Computed values

DFT (PBE) gives BaSrZr2O6 (Cmcm) (remark: doubtful) a harmonic mean of the directional hole effective masses of 2.133 m₀.
SevenNet-l3i5 (machine-learned potential) predicts that orthorhombic Ti4SnGeO12 (C222, orthorhombic) has a formation energy of -2.50 eV atom⁻¹.
DFT (PBE) gives a (11-20) surface slab of TaN (t ≈ 7 Å, outermost Ta atoms replaced with V) a magnetic moment per atom of 0.34 Bohr magnetons per atom.
DFT (PBEsol) gives a neutral nitrogen interstitial defect in tetragonal V2H (I4_1/amd, tetragonal) (24-atom host supercell) a mean density of states in a window of roughly ±0.4 eV centred on E_F of 0.538 states/eV per atom.
HSE06 hybrid DFT predicts that a neutral oxygen monovacancy (next to 1 As) in monoclinic Li6SbAsO8 (P2, monoclinic) (32-atom host supercell) has a calculated largest gap near E_F of 4.075 eV and a calculated E_LUMO − E_HOMO of 4.075 eV.
DFT (PBEsol) predicts that the trigonal Zn6As3BrCl2 (10-10) surface (P31m, trigonal) (18.5 Å thick layer) has a surface energy of 0.11 J m⁻².
DFT (PBE) predicts that the orthorhombic Pt2InAs (100) surface (Pmn2_1, orthorhombic) (3.7 Å thick layer) (remark: doubtful: it includes the strain energy of another functional's geometry) has a surface energy of 0.66 J m⁻².
HSE06@PBE gives a nanosheet of rhombohedral Hf3S5Se (R3, rhombohedral) (3-layer) an E_vac − E_VBM of 6.70 eV.
DFT (PBEsol) gives the tetragonal TiNbN2 (001) surface (I4_1/amd, tetragonal) (8.6 Å thick layer) a mean density of states in a window of roughly ±0.2 eV centred on E_F of 0.510 states/eV per atom.
PBE+D3(BJ) gives a neutral oxygen interstitial defect in α-MgCl2 (R-3m, rhombohedral) (biaxially strained by +2% in the (0001) plane, supercell of 36 atoms, chlorine-rich) a defect formation enthalpy ΔH_f of 0.47 eV.
DFT (PBEsol) predicts that trigonal Cd5HgS6 (P3m1, trigonal) has a calculated largest gap near E_F of 0.615 eV and a calculated E_LUMO − E_HOMO of 0.615 eV.
r2SCAN+rVV10 gives a nanosheet of graphite (C) (P6_3/mmc, hexagonal) (3-layer) a cleavage energy E_cl of 0.41 J m⁻².